DFT results

1. amorphous InGaZnO4, Ga atom (bonded to 4 O; 2.85 Å from the defect) at interstitial H (charge -1; as H on metal; nearest metals Ga at 1.6 Å, Zn at 1.8 Å, Ga at 2.9 Å, In at 3.0 Å and Ga at 3.2 Å): LAK on r2SCAN geometries (remark: such values missed their lab check; a learned potential made the glass; usually not the lowest form at this charge) ⁷¹Ga quadrupole coupling C_Q (eQV_zz/h) -14.0 MHz